Hf₂SnSe₆ (hafnium tin selenide) in No. 12, neutral native Se interstitial, 27-atom simulation cell, with respect to the elemental phases | optB88-vdW | ΔE_f: 1.19 eV
HfMoCr4 in F-43m, neutral Hf vacancy, 24-atom cell, from the pure elements | SevenNet-0 (machine-learned potential) | ΔE_f: 4.41 eV
Ba-Mg-Au compound BaMg₂Au in No. 160, Cd substitutional on Au, 1 out of 8 | PET-OMAD-S (machine-learned potential) | substitutional energy: 1.00 eV
ScNi₆P₄ (scandium nickel phosphide) in No. 187, neutral interstitial H atom, simulation box of 33 atoms | PBEsol | D(E) averaged from about 0.4 eV below to about 0.4 eV above E_F: 0.505 states/eV per atom
La₃FeAl₃Si₂ (lanthanum iron aluminum silicide) in No. 157 | r2SCAN+rVV10 (remark: doubtful: a missing or small moment may come from starting with too little spin, or none) | D(E) averaged from about 0.4 eV below to about 0.4 eV above E_F: 0.521 states/eV per atom
Ti-Cu-Ga compound TiCu₂Ga in No. 225, (110) surface, 6.3-Å-thick slab | HSE06 | D(E) averaged from about 0.2 eV below to about 0.2 eV above E_F: 0.459 states/eV per atom
W-Mo compound W₅Mo₇ in No. 12 | r2SCAN (remark: doubtful) | D(E) averaged from about 0.4 eV below to about 0.4 eV above E_F: 0.503 states/eV per atom
Mg-Pd-Au compound MgPdAu₆ in No. 69, (110) surface, 9.3-Å-thick slab | PBEsol | γ_surf: 1.08 J m⁻²
Pt₂ZnGe₂ (platinum zinc germanide), film, in (112̄0) orientation,, thickness ≈ 9 Å, indices referred to the ordered cell, Ag substituted for the outermost Pt | PBEsol | nearest-neighbor distance averaged over all atoms: 2.528 Å | out-of-plane distance between the outermost atoms: 6.806 Å | separation between a replacement atom and the closest atom in the rest of the thin film: 2.594 Å
Fe6Pt2PdNi in P4mm | r2SCAN | D(E) averaged from about 0.4 eV below to about 0.4 eV above E_F: 0.651 states/eV per atom | spin polarisation near the Fermi level: -60.09 % | largest atomic spin magnetic moment: 3.301 Bohr magnetons
SnGe₃Se₃Te(112̄0) in No. 160, 8.1-Å-thick slab | HSE06 | theoretical band gap: 1.27 eV
Ba₃Be₃AsP₂H₃ in No. 146 | vdW-DF-cx (remark: doubtful: it includes the strain energy of another functional's geometry) | formation energy: -0.76 eV/atom
CdZn₂O₃ (cadmium zinc oxide) in No. 139, (110) surface, 9.0-Å-thick slab | r2SCAN | nearest-neighbor distance averaged over all atoms: 2.121 Å | film thickness t from the outermost nuclear positions: 7.117 Å | minimum interatomic distance: 2.030 Å
Sn₃Te (tin telluride) in No. 123, (110) surface, 9.2-Å-thick slab | r2SCAN | E_vac − E_F: 4.01 eV
Ru5Pt3Al8 in Pm-3m | LAK | cell volume per atom: 13.7 Å³ per atom
Sc-Zr-Ti-Al compound ScZrTiAl in No. 129, (100) surface, 10.4-Å-thick slab | MS1 | E_vac − E_F: 3.47 eV